| Formula | Space group | System | Functional | Remark | Result |
|---|---|---|---|---|---|
| ruthenocene (C₁₀H₁₀Ru) | - | +1.5% shear, axes [100] and [001] | LAK | - | hole effective mass m_h* harmonically averaged over directions 5.123 m_0 |
| Na2ZnSiS4 | I-4 | at 2 GPa | DFT-PBEsol | - | hole effective mass m_h* harmonically averaged over directions 0.657 m_0; elastic tensor component C11 93.67 GPa; elastic tensor component C12 38.02 GPa; elastic tensor component C13 39.24 GPa; elastic tensor component C33 35.73 GPa |
| tetragonal CsAuBr3 perovskite | I4/mmm | -0.8% biaxial strain in the (001) plane | DFT-PBEsol | doubtful: the gap is so narrow that the bands may be inverted | hole effective mass m_h* harmonically averaged over directions 0.113 m_0 |
| Hg₂MgS₃ | Cc | - | DFT (LDA) | - | hole effective mass m_h* harmonically averaged over directions 0.255 m_0 |